orthorhombic Hf0.5Zr0.5O2(100) on amorphous SiO2, O atom (bonded to 2 Si at 1.62 Å with an angle of 116°; 3.7 Å from the defect's centre; 1.7 Å into the amorphous SiO2 from the interface) at an O vacancy (charge +2; 0.6 Å into the amorphous SiO2 from the interface) in a stack / PBEsol ΔSCF on HSE06 geometries (remark: atoms' shifts narrowly missed their lab check; one small model of the interface; the alloy is an ordered stand-in; includes a wider rearrangement of the stack; atoms move off their sites) / O 1s BE shift vs. the same atom without the defect 2.23 eV / ΔE$_{B}$^initial(O 1s) vs. the same atom without the defect 1.73 eV / final-state relaxation contribution to the O 1s BE shift vs. the same atom with no defect 0.50 eV
HfZrO4 (space group Pc), Y on Hf's site next to interstitial H, polar orthorhombic phase, Hf and Zr in alternate (001) planes, charge 0, atom: O with 1 H at 0.98 Å, 1 Hf at 2.13 Å, 1 Zr at 2.31 Å and 1 Y at 2.34 Å, 1.0 Å from the defect / r2SCAN ΔSCF (remark: such values missed their lab check) / O 1s XPS chemical shift vs. the equivalent site in the defect-free crystal 2.28 eV / O 1s core-level binding energy shift relative to the average over O sites in the perfect crystal 2.06 eV / O 1s initial-state CLS vs. the equivalent site in defect-free bulk 1.51 eV / final-state contribution to the O 1s core-level shift relative to the same site in the perfect crystal 0.77 eV
heterostructure of SiO$_{2}$ on 4H-SiC with (1$\bar{1}$00) substrate orientation, O atom (bonded to 3 Si at 1.75 to 1.80 Å; 4.4 Å from the defect's centre; 2.8 Å into the amorphous SiO2 from the interface) at an O vacancy (charge +2; 5.4 Å into the amorphous SiO2 from the interface) in a stack / HSE06 ΔSCF (remark: atoms' shifts narrowly missed their lab check; one small model of the interface) / E$_{B}$ − ⟨E$_{B}$⟩ for O 1s (average taken inside the amorphous SiO$_{2}$ without the defect) 2.94 eV
heterostructure of Al$_{2}$O$_{3}$ on 4H-SiC with (0001) substrate orientation, O atom (bonded to 3 Al at 1.75 to 1.94 Å; 3.4 Å from the defect's centre; 5.0 Å into the amorphous Al2O3 from the interface at the C face (000-1) of 4H-SiC) at an O vacancy (charge 0; 5.3 Å into the amorphous Al2O3 from the interface at the C face (000-1) of 4H-SiC) in a stack / PBEsol ΔSCF on HSE06 geometries (remark: atoms' shifts narrowly missed their lab check; one small model of the interface) / O 1s BE shift vs. the same atom without the defect -0.45 eV / ΔE$_{B}$^initial(O 1s) vs. the same atom without the defect -0.55 eV / final-state relaxation contribution to the O 1s BE shift vs. the same atom with no defect 0.10 eV
monoclinic HfO2 (space group P21/c), interstitial W, charge +4, atom: O with 1 W at 2.17 Å, 3 Hf at 2.19 to 2.25 Å and 3 O at 2.41 to 2.63 Å, 2.2 Å from the defect / PBEsol ΔSCF on r2SCAN geometries (remark: such values missed their lab check; the ground state's spin is unsure) / O 1s XPS chemical shift vs. the equivalent site in the defect-free crystal 1.19 eV / O 1s core-level binding energy shift relative to the average over O sites in the perfect crystal 1.43 eV
pristine Si$_{0.5}$Ge$_{0.5}$(100) with buckled dimers in a p(2×2) arrangement, O atom (bonded to C) of intact adsorbed CO, surface coverage 0.82 nm⁻² / r2SCAN ΔSCF on r2SCAN+rVV10 geometries (remark: not checked against measurements; one random arrangement of the alloy; less sure, as electrons probably drifted into a level that the hole pulls down) / chemical shift ΔE$_{b}$ of the oxygen 1s binding energy relative to oxygen bonded to carbon in CO vapour -4.37 eV / final-state component ΔE$_{final}$ of the O 1s shift from O bonded to C in CO gas -5.11 eV
all-amorphous HfO$_{2}$-on-InGaZn$_{4}$O$_{7}$ stack, O atom (bonded to 3 Hf at 2.02 to 2.23 Å; 0.6 Å from the defect's centre; 3.7 Å into the amorphous HfO2 from the interface) at an O vacancy (charge +2; 3.7 Å into the amorphous HfO2 from the interface) in a stack / PBEsol ΔSCF on HSE06 geometries (remark: atoms' shifts narrowly missed their lab check; one small model of the interface; includes a wider rearrangement of the stack; atoms move off their sites; the defect has rebonded away from its first site) / O 1s BE shift vs. the same atom without the defect 0.75 eV / ΔE$_{B}$^initial(O 1s) vs. the same atom without the defect 0.74 eV / final-state relaxation contribution to the O 1s BE shift vs. the same atom with no defect 0.01 eV
amorphous Al$_{2}$O$_{3}$ with a surface OH density of 7.2 nm⁻², O atom (bonded to C and Si) of intact adsorbed SiPh(OMe)3, surface coverage 0.45 nm⁻² / PBEsol ΔSCF on r2SCAN+rVV10 geometries (remark: not checked against measurements; one small patch, and a learned potential made the glass; the surface is metastable, as it has a lower form) / core-level O 1s binding-energy shift (relative to O bonded to C and Si in gaseous SiPh(OMe)3) 0.10 eV
In-Ga-O in the amorphous phase (In:Ga at. ratio 1:5), O atom (neighbours Ga at 1.84 Å (which has 4 O), Ga at 1.98 Å (3 O), In at 2.22 Å (6 O); 3.14 Å from the defect) at an O vacancy (charge 0; the missing O was bonded to 1 In and 2 Ga; nearest metals In at 1.8 Å, Ga at 1.8 Å, Ga at 3.0 Å, Ga at 3.1 Å and Ga at 3.5 Å) / HSE06 ΔSCF on r2SCAN geometries (remark: not checked against measurements; a learned potential made the glass) / core-electron binding energy shift ΔCEBE of O 1s from the O mean in the defect-free film -0.39 eV
amorphous mixed oxide of indium, gallium and zinc in the atomic proportions 4:1:1, O atom (neighbours Ga at 1.83 Å (which has 4 O), Zn at 1.95 Å (4 O), In at 2.08 Å (6 O); 1.52 Å from the defect) at an O vacancy (charge +2; the missing O was bonded to 2 In and 1 Ga; nearest metals Ga at 2.2 Å, In at 2.3 Å, In at 2.4 Å, Zn at 3.0 Å and In at 3.0 Å) / LAK ΔSCF on r2SCAN geometries (remark: not checked against measurements; a learned potential made the glass; includes a lasting rearrangement of the glass; without the cell's charged background, about 0.2 eV higher per unit of positive charge) / core-electron binding energy shift ΔCEBE of O 1s from the O mean in the defect-free film 0.51 eV
In-Zn-O in the amorphous phase (In:Zn at. ratio 1:5), O atom (of a hydroxyl; neighbours Zn at 2.01 Å (which has 4 O), Zn at 2.14 Å (4 O), In at 2.49 Å (6 O); H at 0.976 Å; 0.98 Å from the defect) at interstitial H (charge +1; as a hydroxyl; nearest metals Zn at 2.4 Å, Zn at 2.4 Å, Zn at 2.6 Å, Zn at 2.6 Å and In at 2.7 Å) / HSE06 ΔSCF on r2SCAN geometries (remark: a learned potential made the glass; without the cell's charged background, about 0.2 eV higher per unit of positive charge) / core-electron binding energy shift ΔCEBE of O 1s from the O mean in the defect-free film 1.95 eV
Si(100)(2×1) with 0.5 ML OH and 0.5 ML H paired on each dimer, with OH confined to one side of the row, O atom (in a molecule with no bond to the surface; bonded to C and Si; accepting 2 H bonds from O) of intact adsorbed SiMe3(OEt), surface coverage 0.85 nm⁻² / r2SCAN ΔSCF on r2SCAN+rVV10 geometries (remark: not checked against measurements; the surface is metastable, as it has a lower form) / core-level O 1s binding-energy shift (relative to O bonded to C and Si in gaseous SiMe3(OEt)) 0.14 eV / initial-state part of the O 1s shift (relative to O bonded to C and Si in gaseous SiMe3(OEt)) 1.56 eV / final-state (screening) part of the O 1s shift (relative to O bonded to C and Si in gaseous SiMe3(OEt)) -1.42 eV
pristine Pt(111), O atom (bonded to Mo) of intact adsorbed MoO2Cl2, surface coverage 0.94 nm⁻² / PBEsol ΔSCF on r2SCAN+rVV10 geometries (remark: not checked against measurements; partly dissociated, with a bond stretched by over 18%) / ΔBE(O 1s) vs. O bonded to Mo in MoO$_{2}$Cl$_{2}$(g) (adsorbate-free surface work function Φ added) -2.94 eV
pristine Ti(0001), O atom (in C2H3O; bonded to C, and to 3 Ti of the surface) of reacted acetic acid (split into C2H3O (on Ti) and OH (on Ti)), surface coverage 0.84 nm⁻² / RPBE ΔSCF on r2SCAN+rVV10 geometries (remark: not checked against measurements; other products may be lower) / ΔBE(O 1s) vs. O bonded to C in AcOH(g) (adsorbate-free surface work function Φ added) -1.60 eV
B4 zinc oxide, V$_{\mathrm{Zn}}$–Ag$_{\mathrm{Zn}}$, charge -1, atom: O with 3 Zn at 1.88 to 1.89 Å, 2.2 Å from the defect / r2SCAN ΔSCF (remark: such values missed their lab check) / O 1s core-level binding energy shift from the defect-free crystal -1.49 eV / initial-state O 1s binding-energy shift with respect to the pristine crystal -1.51 eV / screening contribution to the O 1s binding-energy shift with respect to the pristine crystal 0.02 eV
amorphous mixed oxide of indium, gallium and zinc in the atomic proportions 2:3:1, O atom (neighbours Ga at 1.85 Å (which has 4 O), Zn at 2.11 Å (5 O), In at 2.13 Å (6 O), In at 2.24 Å (6 O)), pristine, quenched model 3 / LAK ΔSCF on r2SCAN geometries (remark: not checked against measurements; a learned potential made the glass) / core-electron binding energy shift ΔCEBE of O 1s from the O mean in the defect-free film -0.22 eV
amorphous mixed oxide of indium, gallium and zinc in the atomic proportions 1:3:6, O atom (neighbours Zn at 1.93 Å (which has 4 O), Zn at 2.03 Å (3 O), Zn at 2.03 Å (4 O), Zn at 2.08 Å (5 O); 3.26 Å from the defect) at an O vacancy holding one H (charge -1; as H on metal; the missing O was bonded to 1 In, 1 Ga and 2 Zn; nearest metals Zn at 1.6 Å, Zn at 1.8 Å, Ga at 2.2 Å, In at 2.3 Å and Zn at 2.6 Å) / LAK ΔSCF on r2SCAN geometries (remark: not checked against measurements; a learned potential made the glass; it may ionize in a larger cell; metals trap two of the electrons, and in HSE06 such forms are almost never as stable as charge +1; without the cell's charged background, about 0.2 eV higher per unit of positive charge) / core-electron binding energy shift ΔCEBE of O 1s from the O mean in the defect-free film -0.77 eV
HfO$_{2}$/SiO$_{2}$ on a (110)-oriented silicon substrate, O atom (bonded to 2 Si at 1.57 to 1.59 Å with an angle of 161°; 2.3 Å from the defect's centre; 0.2 Å into the amorphous HfO2 from the SiO2/HfO2 interface nearest the channel's lower face) at interstitial H (charge -1; 0.3 Å into the amorphous HfO2 from the SiO2/HfO2 interface nearest the channel's lower face) in a stack / r2SCAN ΔSCF on HSE06 geometries (remark: atoms' shifts narrowly missed their lab check; one small model of the interface) / O 1s BE shift vs. the same atom without the defect -0.87 eV
(0001)-oriented hexagonal La$_{2}$O$_{3}$ with a hydroxylated surface carrying 10.0 OH sites per nm², surface O atom (bonded to H and 2 La, and to Zr of the adsorbate; 0.2 Å above the adsorbate-free surface's top heavy atom) beside the adsorbed product of the step O-Zr(NEtMe)3* + H2O → O-Zr(NEtMe)2(OH)* + HNEtMe (earlier: Zr(NEtMe)4 binds at O-H and loses NEtMe as HNEtMe), surface coverage 0.83 nm⁻² / r2SCAN ΔSCF on r2SCAN+rVV10 geometries (remark: its lab check passed, but had no case like this; one of several forms of this termination; the surface is metastable, as it has a lower form; the substrate's O line converged slowly; the product may have lower forms; a little less sure, as it converged slowly) / ΔE$_{B}$(O 1s) relative to the substrate line 2.85 eV / final-state contribution to the O 1s core-level shift relative to the substrate peak 1.23 eV
rhombohedral LaAlO3 (space group R-3c), Bi on Al's site, charge 0, atom: O with 1 Al at 1.78 Å, 1 Bi at 2.20 Å and 4 La at 2.40 to 3.26 Å, 2.2 Å from the defect / HSE06 ΔSCF on r2SCAN geometries (remark: such values missed their lab check) / O 1s core-level binding energy shift from the defect-free crystal -0.57 eV
amorphous mixed oxide of indium, gallium and zinc in the atomic proportions 1:3:2, O atom (neighbours Ga at 1.86 Å (which has 4 O), Ga at 2.04 Å (5 O), Zn at 2.14 Å (5 O), In at 2.41 Å (6 O); 2.33 Å from the defect) at an O vacancy (charge +2; the missing O was bonded to 2 Ga and 1 Zn; nearest metals Ga at 2.0 Å, Zn at 2.2 Å, Ga at 2.2 Å, Ga at 2.9 Å and Ga at 2.9 Å) / HSE06 ΔSCF on r2SCAN geometries (remark: not checked against measurements; a learned potential made the glass; without the cell's charged background, about 0.2 eV higher per unit of positive charge) / core-electron binding energy shift ΔCEBE of O 1s from the O mean in the defect-free film 0.51 eV
gaseous dichlorodioxomolybdenum (MoO2Cl2), O atom (bonded to Mo; one of 2 alike), isolated-molecule calculation / all-electron r2SCAN ΔSCF on r2SCAN+rVV10 geometries (remark: its lab check passed, but lacked some of these elements) / ΔBE(O 1s) vs. gas-phase H$_{2}$O (reference O bonded to 2 H) -1.49 eV
SiO2 on the polar faces of GaN, O atom (bonded to 1 H at 0.97 Å, 1 Si at 1.70 Å and 1 Ga at 1.94 Å; bonded to the added H; 1.1 Å into the amorphous SiO2 from the interface at the Ga face (0001) of GaN) at an O vacancy with added H (charge +3; 1.6 Å into the amorphous SiO2 from the interface at the Ga face (0001) of GaN) in a stack / r2SCAN ΔSCF on HSE06 geometries (remark: atoms' shifts narrowly missed their lab check; one small model of the interface; atoms move off their sites; the passivant doesn't stay bonded at the defect) / O 1s BE shift vs. the same atom without the defect 4.56 eV
amorphous In-Ga oxide (In:Ga = 1:2), O atom (neighbours Ga at 1.93 Å (which has 5 O), Ga at 2.04 Å (5 O), In at 2.28 Å (6 O), In at 2.32 Å (6 O)), defect-free, quenched sample 4 / HSE06 ΔSCF on r2SCAN geometries (remark: not checked against measurements; a learned potential made the glass) / core-electron binding energy shift ΔCEBE of O 1s from the O mean in the defect-free film 0.39 eV